First-principles data

GW (G0W0 from r2SCAN) gives the (110) surface of B4CO4 (space group I-4, tetragonal) (4.0 Å thick film) a calculated bandgap energy of 7.13 eV.
DFT-PBEsol gives Mg incorporated on the Al sublattice (site 4 of 6) in GaAl3N3P (space group Cm, monoclinic) (on 1 of 18 sublattice sites) a substitutional energy of 0.86 eV.
hybrid DFT (HSE06) predicts that Zr5NiZn4 (space group P4/mmm, tetragonal) has a calculated bandgap energy of 0.00 eV.
optB88-vdW gives Ga incorporated on the Al sublattice (next to 10 Al and 2 Ni) in nickel trialuminide (NiAl3) (space group Pmmm, orthorhombic) (on 1 of 24 sublattice sites) a D(E) averaged from about 0.4 eV below to about 0.4 eV above E_F of 0.375 states/eV per atom.
DFT (r2SCAN) gives GaAlNP (space group Pmc21, orthorhombic) a hole conductivity effective mass (directional harmonic mean) of 0.475 m₀.
DFT (r2SCAN) gives a neutral Te vacancy in La6BiSb3Te2 (space group P-1) (36-atom cell) an average displacement of first-nearest-neighbor atoms away from the defect site of 0.011 Å and a maximum host-atom displacement Δr_max of 0.033 Å.
HSE12s gives Au incorporated on the Ag sublattice (next to 4 Ag, 5 Co and 3 Cu) in Co2Ag2Cu3 (space group Cm, monoclinic) (on 1 of 10 sublattice sites) a D(E) averaged from about 0.4 eV below to about 0.4 eV above E_F of 0.223 states/eV per atom.
DFT (LDA) gives LaLuW3O12 (space group Cc) (remark: doubtful: it includes the strain energy of another functional's geometry) an enthalpy of mixing ΔH_mix from the C2/c end members La2W3O12 and Lu2W3O12 of 10.23 meV per atom.
hybrid DFT (HSE06) predicts that a neutral vacant Au site (site 2 of 4) in Ca3Au8Si3 (space group P-1, triclinic) (28-atom supercell) has a D(E) averaged from about 0.4 eV below to about 0.4 eV above E_F of 0.320 states/eV per atom.
DFT (r2SCAN) predicts that Li incorporated on the Sn sublattice in Sn6SiO8 (space group I-4m2, tetragonal) (on 1 of 12 sublattice sites) has a cell parameter a of 7.198 Å, a unit-cell edge length c of 10.29 Å, an average nearest-neighbor distance at the 2-coordinate dopant site of 1.869 Å and a volume change per atom of -4.103 %.
DFT (LDA) predicts that the (010) surface of LaYNiCu (space group Amm2, orthorhombic) (11.3 Å thick film) has a vacuum work function of 3.35 eV.
DFT (r2SCAN) predicts that the (110) surface of MnFeGa (space group I4mm) (5.5 Å film) has a magnetic moment of 2.26 μ_B/atom.